Crystal & System & Method & Remark & Result \\
\hline
the aqueous cleavage of the Si-O bond of Si(OSiH3)2(OH)-OSiH3 (a cluster model of SiO2) by HF & 3 further explicit waters, etchant at 1 mol/L, associative path & ωB97M-V/SMD//B3LYP-D4 & this method missed its lab check & activation free energy at 25 °C (largest rise from the reactants or any earlier minimum) 58.8 kJ mol⁻¹; log10(k$_{Eyring}$/s⁻¹) per bond at 25 °C with 1 mol/L etchant 2.5; log_10 of the per-bond second-order Eyring rate constant (M⁻¹ s⁻¹) at 25 °C in the dilute limit 2.5 \\
Ge–O bond cleavage in Ge(OH)$_3$-OGe(OH)$_3$ (a cluster model of GeO$_2$) by HCl in aqueous solution & reactants plus 3 explicit H2O, preformed etchant complex conc. 1 M, associative mechanism & r2SCAN-D4/SMD//B3LYP-D4 & this method missed its lab check & activation free energy at 25 °C (largest rise from the reactants or any earlier minimum) 24.4 kJ mol⁻¹; log10 of the per-bond transition state theory rate in s⁻¹ at 25 °C with 1 M preformed etchant complex 8.5 \\
H$_3$PO$_4$-assisted hydrolysis of the Si–N bond in the silicon nitride cluster model Si(NHSiH$_3$)$_2$(NH$_2$)-NHSiH$_3$ in aqueous solution & associative alternative to the lowest reaction path identified, at 1 M etchant with 3 more explicit waters & LC-ωPBE-D3(BJ)/SMD//B3LYP-D4 & this method missed its lab check; ωB97M-V's Si-N barriers are far below those from measured etch rates & activation free energy at 25 °C (largest rise from the reactants or any earlier minimum) 30.2 kJ mol⁻¹ \\
the aqueous cleavage of the Ge-H bond of Ge(GeH3)F2-H (a cluster model of germanium) by F⁻ & 3 further explicit waters, etchant at 1 mol/L, an alternative to the lowest path found, associative path & PBE0-D3(BJ)/SMD//B3LYP-D4 & this method missed its lab check; rough, as a constrained structure stands in for a saddle; ωB97M-V's barriers for Ge and SiGe are far above those from measured etch rates & activation free energy at 25 °C (largest rise from the reactants or any earlier minimum) 136.5 kJ mol⁻¹ \\
aqueous cleavage of the Zn-O bond of Zn(OH)(H2O)2-OSn(OH)3 (a cluster model of an oxide of In, Ga, Zn or Sn, such as IGZO or ITO) by H2O2 (keeping its O-O bond) & 3 addl. explicit H2O, 1 M etchant, alt. path (not lowest found), ligand association at the metal first & LC-ωPBE-D3(BJ)/SMD//B3LYP-D4 & this method missed its lab check; rough, as a constrained structure stands in for a saddle; the metal has fewer neighbors than in many solids, so may react far more easily than its film; the metal may hold too few waters; ωB97M-V's barriers on metals are below measured ones; forms with a further bridge, which can be much lower, were left out & activation free energy at 25 °C (largest rise from the reactants or any earlier minimum) 28.8 kJ mol⁻¹ \\
aqueous cleavage of the Ga-O bond of Ga(OH)2(H2O)-OZn(OH)(H2O)2 (a cluster model of an oxide of In, Ga, Zn or Sn, such as IGZO or ITO) by H2O2 (keeping its O-O bond) & 3 additional explicit water molecules, 1 M etchant, pathway in which the metal first binds the incoming group & ωB97M-V/C-PCM//B3LYP-D4 & this method missed its lab check; the metal has fewer neighbors than in many solids, so may react far more easily than its film; the metal may hold too few waters; ωB97M-V's barriers on metals are below measured ones; forms with a further bridge, which can be much lower, were left out & activation free energy at 25 °C (largest rise from the reactants or any earlier minimum) 46.9 kJ mol⁻¹; log10(k$_{Eyring}$/s⁻¹) per bond at 25 °C with 1 mol/L etchant 4.6 \\
Si–O scission by HF(aq) + H$_3$O⁺(aq) in borosilicate glass modeled as the Si(OH)$_3$–OB(OH)$_2$ cluster & microsolvated by 3 additional H2O, c(preassociated etchant) = 1 mol/L, competing associative path, not the lowest path found & PBE0-D3(BJ)/SMD//B3LYP-D4 & this method missed its lab check & activation free energy at 25 °C (largest rise from the reactants or any earlier minimum) 61.8 kJ mol⁻¹ \\
Ge–Si bond cleavage in Ge(SiH$_3$)(OH)$_2$-SiH$_3$ (a cluster model of SiGe) by HF in aqueous solution & 3 additional explicit H₂O, etchant at 1 mol L⁻¹, alternative pathway (direct, no adduct) rather than the lowest found & DLPNO-CCSD(T)/CBS//B3LYP-D4 plus ωB97M-V/SMD solvation & this method missed its lab check; ωB97M-V's barriers for Ge and SiGe are far above those from measured etch rates & activation free energy at 25 °C (largest rise from the reactants or any earlier minimum) 163.2 kJ mol⁻¹ \\
H$_2$PO$_4$⁻-mediated hydrolysis of the Si–O linkage in the SiO$_2$ model compound Si(OSiH$_3$)$_2$F-OSiH$_3$ under aqueous conditions & 3 added explicit waters, c(etchant) = 1 mol/L, along the associative path & LC-ωPBE-D3(BJ)/SMD//B3LYP-D4 & this method missed its lab check & activation free energy at 25 °C (largest rise from the reactants or any earlier minimum) 53.8 kJ mol⁻¹; log10(k$_{Eyring}$/s⁻¹) per bond at 25 °C with 1 mol/L etchant 3.4 \\
the aqueous cleavage of the Si-O bond of Si(C2H5)(OH)2-OSiH3 (a cluster model of a low-k film or a silane's monolayer) by water (helped by H3PO4) & 3 further explicit waters, etchant at 1 mol/L, an alternative to the lowest path found, associative path & ωB97M-V/SMD//B3LYP-D4 & this method missed its lab check & activation free energy at 25 °C (largest rise from the reactants or any earlier minimum) 101.5 kJ mol⁻¹ \\
H$_3$O⁺-assisted cleavage of the Si–N bond by HF in water for the Si(NH$_2$)$_3$-N(CH$_3$)SiH$_3$ cluster model of SiCN & reactants plus 3 explicit H2O, preformed etchant complex conc. 1 M, associative mechanism & PBE0-D3(BJ)/SMD//B3LYP-D4 & this method missed its lab check; probably overstates the barrier, as another protonated group would leave first; a lower path may exist; ωB97M-V's Si-N barriers are far below those from measured etch rates & activation free energy at 25 °C (largest rise from the reactants or any earlier minimum) 43.1 kJ mol⁻¹; log10 of the per-bond transition state theory rate in s⁻¹ at 25 °C with 1 M preformed etchant complex 5.2 \\
aqueous In–N oxidation reaction between H$_2$O$_2$ and the In(OH)$_2$(H$_2$O)–NH$_2$ molecular cluster model of InN & explicit solvation by 3 extra waters, 1 molar etchant, oxidation in more than one elementary step & LC-ωPBE-D3(BJ)/SMD//B3LYP-D4 & this method missed its lab check; the metal has fewer neighbors than in many solids, so may react far more easily than its film; the metal may hold too few waters; ωB97M-V's barriers on metals are below measured ones & activation free energy at 25 °C (largest rise from the reactants or any earlier minimum) 169.6 kJ mol⁻¹; log10(k$_{Eyring}$/s⁻¹) per bond at 25 °C with 1 mol/L etchant -16.9 \\
NH$_3$-assisted hydrolysis of the Si–O bond in the SiO$_2$ cluster model Si(OSiH$_3$)F$_2$-OSiH$_3$ in aqueous solution & 3 added explicit waters, c(etchant) = 1 mol/L, along the associative path & ωB97M-V/C-PCM//B3LYP-D4 & this method missed its lab check & activation free energy at 25 °C (largest rise from the reactants or any earlier minimum) 58.6 kJ mol⁻¹; log10(k$_{Eyring}$/s⁻¹) per bond at 25 °C with 1 mol/L etchant 2.5 \\
aqueous Ge–Te oxidation reaction between H$_2$O$_2$ and the GeH$_2$(OH)–TeGeH$_3$ molecular cluster model of GeTe & 3 additional explicit waters, etchant concentration 1 mol L⁻¹, via a stepwise oxidation mechanism, not the lowest route located & PBE0-D3(BJ)/SMD//B3LYP-D4 & this method missed its lab check & activation free energy at 25 °C (largest rise from the reactants or any earlier minimum) 95.4 kJ mol⁻¹ \\
HOCl-mediated oxidation of the silicon model compound SiH(SiH$_3$)$_2$–H at the Si–H bond in aqueous solution & single-step oxidation in 1 M etchant, 3 extra water molecules treated explicitly & PBE0-D3(BJ)/SMD//B3LYP-D4 & this method missed its lab check; B3LYP-D4 and ωB97M-V disagree, so the saddle may be misplaced & activation free energy at 25 °C (largest rise from the reactants or any earlier minimum) 114.1 kJ mol⁻¹; log10(k$_{Eyring}$/s⁻¹) per bond at 25 °C with 1 mol/L etchant -7.2 \\
cleavage of the Si–N bond of SiF$_2$-NH in cyclic SiF$_2$NH(SiH$_2$NH)$_2$, a cluster model for silicon nitride, by aqueous HF$_2$⁻ & associative alternative to the lowest reaction path identified, at 1 M etchant with 3 more explicit waters & r2SCAN-D4/SMD//B3LYP-D4 & this method missed its lab check; ωB97M-V's Si-N barriers are far below those from measured etch rates & activation free energy at 25 °C (largest rise from the reactants or any earlier minimum) 59.1 kJ mol⁻¹ \\
H$_3$PO$_4$-assisted hydrolysis of the Si–O bond in Si(CH$_3$)$_2$(OH)-OSi(OH)$_3$ (a low-k organosilicate cluster model) in aqueous solution & 3 added explicit waters, c(etchant) = 1 mol/L, along the associative path & ωB97M-V/SMD//B3LYP-D4 & this method missed its lab check & activation free energy at 25 °C (largest rise from the reactants or any earlier minimum) 100.3 kJ mol⁻¹; log10(k$_{Eyring}$/s⁻¹) per bond at 25 °C with 1 mol/L etchant -4.8; log_10 of the per-bond second-order Eyring rate constant (M⁻¹ s⁻¹) at 25 °C in the dilute limit -4.8 \\
the aqueous cleavage of the Si-O bond of SiH(OH)2-OSiH3 (a cluster model of hydrogen silsesquioxane) by HF & 3 further explicit waters, etchant at 1 mol/L, associative path & ωB97M-V/SMD//B3LYP-D4 & this method missed its lab check & activation free energy at 25 °C (largest rise from the reactants or any earlier minimum) 53.9 kJ mol⁻¹; log10(k$_{Eyring}$/s⁻¹) per bond at 25 °C with 1 mol/L etchant 3.3; log_10 of the per-bond second-order Eyring rate constant (M⁻¹ s⁻¹) at 25 °C in the dilute limit 3.3 \\
Ge–H bond rupture in aqueous medium with F⁻ as the etching species (SiGe represented by the cluster GeH(SiH$_3$)$_2$–H) & 3 extra explicit H2O, [etchant] = 1 M, direct route, no adduct & PBE0-D3(BJ)/SMD//B3LYP-D4 & this method missed its lab check; ωB97M-V's barriers for Ge and SiGe are far above those from measured etch rates & activation free energy at 25 °C (largest rise from the reactants or any earlier minimum) 185.5 kJ mol⁻¹; log10(k$_{Eyring}$/s⁻¹) per bond at 25 °C with 1 mol/L etchant -19.7 \\
Si–O bond cleavage in SiF$_3$-OSi(OSiH$_3$)$_3$ (a cluster model of SiO$_2$) by H$_3$PO$_4$ in aqueous solution & 3 added explicit waters, c(etchant) = 1 mol/L, along the associative path & LC-ωPBE-D3(BJ)/SMD//B3LYP-D4 & this method missed its lab check & activation free energy at 25 °C (largest rise from the reactants or any earlier minimum) 47.4 kJ mol⁻¹; log10(k$_{Eyring}$/s⁻¹) per bond at 25 °C with 1 mol/L etchant 4.5 \\
aqueous cleavage of the Hf-O bond of Hf(OH)3-OSi(OH)3 (a cluster model of a silicate of Hf) by acid hydrolysis with H3O⁺ & hydrolysis reaction, 3 additional explicit waters, etchant concentration 1 mol/L & PBE0-D3(BJ)/SMD//B3LYP-D4 & this method missed its lab check; the metal has fewer neighbors than in many solids, so may react far more easily than its film; the metal may hold too few waters; ωB97M-V's barriers on metals are below measured ones; forms with a further bridge, which can be much lower, were left out & activation free energy at 25 °C (largest rise from the reactants or any earlier minimum) 57.1 kJ mol⁻¹; log10(k$_{Eyring}$/s⁻¹) per bond at 25 °C with 1 mol/L etchant 2.8 \\
the aqueous cleavage of the Si-Si bond of SiH(SiH3)2-SiH3 (a cluster model of silicon) by OH⁻ & 3 further explicit waters, etchant at 1 mol/L, associative path & LC-ωPBE-D3(BJ)/SMD//B3LYP-D4 & this method missed its lab check & activation free energy at 25 °C (largest rise from the reactants or any earlier minimum) 84.9 kJ mol⁻¹; log10(k$_{Eyring}$/s⁻¹) per bond at 25 °C with 1 mol/L etchant -2.1 \\
Si-Si scission by H2O(l) (Si model cluster: Si(SiH$_3$)$_2$(OH)-SiH$_3$) & +2 explicit H2O, pure H2O, associative, not the lowest path found & r2SCAN-D4/SMD//B3LYP-D4 & this method missed its lab check & activation free energy at 25 °C (largest rise from the reactants or any earlier minimum) 112.2 kJ mol⁻¹ \\
aqueous cleavage of the Si-N bond of SiCl(OH)2-NHSiH3 (a cluster model of nitride with leftover Cl) by F⁻ & 3 added explicit waters, c(etchant) = 1 mol/L, along the associative path & LC-ωPBE-D3(BJ)/SMD//B3LYP-D4 & this method missed its lab check; a lower path may exist; ωB97M-V's Si-N barriers are far below those from measured etch rates & activation free energy at 25 °C (largest rise from the reactants or any earlier minimum) 77.9 kJ mol⁻¹; log10(k$_{Eyring}$/s⁻¹) per bond at 25 °C with 1 mol/L etchant -0.8 \\
aqueous Si-O bond rupture in the Si(NH$_2$)$_2$(OH)-OSiH$_3$ cluster model of Si oxynitride with HF as the etching species & 3 added explicit waters, c(etchant) = 1 mol/L, along the associative path & DLPNO-CCSD(T)/CBS//B3LYP-D4 plus ωB97M-V/SMD solvation & this method missed its lab check; probably overstates the barrier, as another protonated group would leave first & activation free energy at 25 °C (largest rise from the reactants or any earlier minimum) 78.8 kJ mol⁻¹; log10(k$_{Eyring}$/s⁻¹) per bond at 25 °C with 1 mol/L etchant -1.0 \\
neutral Si–N hydrolysis of Si(NH$_2$)$_3$-NHSi(NH$_2$)$_3$ (Si3N4 cluster model) in water & neat H₂O, associative path, 3 added explicit H₂O & PBE0-D3(BJ)/SMD//B3LYP-D4 & this method missed its lab check; ωB97M-V's Si-N barriers are far below those from measured etch rates & activation free energy at 25 °C (largest rise from the reactants or any earlier minimum) 71.7 kJ mol⁻¹; log10(k$_{Eyring}$/s⁻¹) per bond at 25 °C in pure water 0.2 \\
In–O bond cleavage in In(OH)$_2$(H$_2$O)-OIn(OH)$_2$(H$_2$O) (a cluster model of In$_2$O$_3$) by HF in aqueous solution & 3 additional explicit water molecules, 1 M etchant, pathway in which the metal first binds the incoming group & r2SCAN-D4/SMD//B3LYP-D4 & this method missed its lab check; the metal has fewer neighbors than in many solids, so may react far more easily than its film; the metal may hold too few waters; ωB97M-V's barriers on metals are below measured ones; forms with a further bridge, which can be much lower, were left out & activation free energy at 25 °C (largest rise from the reactants or any earlier minimum) 57.7 kJ mol⁻¹; log10(k$_{Eyring}$/s⁻¹) per bond at 25 °C with 1 mol/L etchant 2.7 \\
Si-N bond breaking by H2O in the water-solvated Si(OH)$_3$-N(CH$_3$)$_2$ cluster model of SiCN & +3 explicit H2O, pure H2O, associative, not the lowest path found & LC-ωPBE-D3(BJ)/SMD//B3LYP-D4 & this method missed its lab check; ωB97M-V's Si-N barriers are far below those from measured etch rates & activation free energy at 25 °C (largest rise from the reactants or any earlier minimum) 48.4 kJ mol⁻¹ \\
aqueous oxidation of the Si-C bond of Si(OH)3-CH2SiH3 (a cluster model of SiC or SiCO) by H2O2 with F⁻ & 3 extra explicit H2O, preassociated etchant at 1 mol/L, multistep oxidation & ωB97M-V/C-PCM//B3LYP-D4 & this method missed its lab check & activation free energy at 25 °C (largest rise from the reactants or any earlier minimum) 155.4 kJ mol⁻¹; log10 of the per-bond transition state theory rate in s⁻¹ at 25 °C with 1 M preformed etchant complex -14.4 \\
the aqueous cleavage of the Si-Br bond of SiH2(SiH3)-Br (a cluster model of silicon after a halogen's etch) by OH⁻ & 3 further explicit waters, etchant at 1 mol/L, direct path with no adduct & r2SCAN-D4/SMD//B3LYP-D4 & this method missed its lab check; rough, as its top isn't a saddle & activation free energy at 25 °C (largest rise from the reactants or any earlier minimum) 30.5 kJ mol⁻¹; log10(k$_{Eyring}$/s⁻¹) per bond at 25 °C with 1 mol/L etchant 7.4 \\
aqueous cleavage of the Si-O bond of Si(OH)2-O in the ring Si(OH)2O(SiH2O)2 (a cluster model of strained SiO2) by HF with H3O⁺ & reactants plus 3 explicit H2O, preformed etchant complex conc. 1 M, associative mechanism & LC-ωPBE-D3(BJ)/SMD//B3LYP-D4 & this method missed its lab check & activation free energy at 25 °C (largest rise from the reactants or any earlier minimum) 65.5 kJ mol⁻¹; log10 of the per-bond transition state theory rate in s⁻¹ at 25 °C with 1 M preformed etchant complex 1.3 \\
Hf-O bond breaking by Cl⁻(aq) in HfO$_2$ modeled as a Hf(OH)$_3$-OHf(OH)$_3$ cluster & 3 additional explicit water molecules, 1 M etchant, pathway in which the metal first binds the incoming group & r2SCAN-D4/SMD//B3LYP-D4 & this method missed its lab check; the metal has fewer neighbors than in many solids, so may react far more easily than its film; the metal may hold too few waters; ωB97M-V's barriers on metals are below measured ones; forms with a further bridge, which can be much lower, were left out & activation free energy at 25 °C (largest rise from the reactants or any earlier minimum) 57.5 kJ mol⁻¹; log10(k$_{Eyring}$/s⁻¹) per bond at 25 °C with 1 mol/L etchant 2.7 \\